{"formula": "Cd3STe2", "sg": "P3m1, no. 156", "xc": "PET-OMAD-S+D3(BJ) (machine-learned potential)", "volume [Å³ per atom]": 29.8}
{"formula": "KMgSb", "sg": "P4/nmm, no. 129", "case": "-4.5% biaxial (001) strain at constant perpendicular cell length", "xc": "LDA", "hole mass (harmonic mean over directions) [m_e]": 0.447, "energy relative to the unstrained cell [meV/atom]": 30.16, "mean in-plane stress, positive in tension [GPa]": -3.966}
{"formula": "fluorite CdF2", "sg": "Fm-3m", "case": "-1.2% biaxial strain in the (001) plane", "experiment": "unstrained CdF2 (Fm-3m): refractive index 1.56 (at 589 nm, 298 K); unstrained CdF2 (fluorite, Fm-3m): electronic permittivity 2.4 (80 K)", "xc": "PBEsol", "lowest optical phonon at the zone centre (negative if imaginary) [cm⁻¹]": 222.9, "mean electronic relative permittivity": 2.910, "long-wavelength refractive index (mean over directions)": 1.706, "birefringence (extraordinary less ordinary index)": 0.009}
{"formula": "SnSrTi2O6", "sg": "Fm-3m", "xc": "LDA", "shear modulus (Hill average) [GPa]": 110.7, "Young's modulus (Hill average) [GPa]": 281.2, "elastic constant C11 [GPa]": 363.3, "elastic constant C12 [GPa]": 123.4, "elastic constant C44 [GPa]": 105.0}
{"formula": "ordered Sn0.5Si0.5O2", "sg": "P2, no. 3", "xc": "SevenNet-0 (machine-learned potential)", "remark": "without LO-TO splitting", "highest zone-center phonon frequency [cm⁻¹]": 1026}
{"formula": "ZrW2Mo", "sg": "P2/m", "case": "+1.5% shear strain between [001] and [010]", "xc": "PBE", "mean distance to the nearest neighbour [Å]": 2.760, "shortest distance from Zr to its first shell of neighbours [Å]": 2.780, "longest distance from Zr to its first shell of neighbours [Å]": 2.852}
{"formula": "ordered Ge0.5Si0.5O2", "sg": "P6_3, no. 173", "case": "+3% strain along [0001], no Poisson relaxation", "xc": "PBEsol", "remark": "doubtful", "hole mass (harmonic mean over directions) [m_e]": 2.129}
{"formula": "InGa2AlO6", "sg": "R3, no. 146", "case": "+1% [0001] uniaxial strain", "xc": "PBEsol", "lattice constant a [Å]": 5.078, "lattice constant c [Å]": 13.61, "density [g/cm³]": 6.183, "mean distance to the nearest neighbour [Å]": 1.936, "shortest distance from O to its first shell of neighbours [Å]": 1.901, "longest distance from O to its first shell of neighbours [Å]": 2.272}
{"formula": "Cs4RhPtF12", "sg": "P-3m1, no. 164", "xc": "HSE06+D3(BJ)", "theoretical band gap [eV]": 2.39}
{"formula": "ordered Hf0.5Zr0.5O2", "sg": "Pc, no. 7", "case": "biaxially strained by -2.4% in the (001) plane", "xc": "PBEsol", "hole mass (harmonic mean over directions) [m_e]": 1.205, "energy relative to the unstrained cell [meV/atom]": 16.60, "mean in-plane stress, positive in tension [GPa]": -9.455}
{"formula": "InGaNAs", "sg": "P3m1", "case": "+2.4% biaxial strain in the (0001) plane", "xc": "SCAN", "theoretical band gap [eV]": 0.00}
{"formula": "Pb3SnO4", "sg": "Pm, no. 6", "case": "biaxially strained by +1% in the (001) plane", "xc": "LDA", "remark": "doubtful: the k-points may have missed a band edge, or a crossing of bands", "mean electron effective mass [electron masses]": 0.44}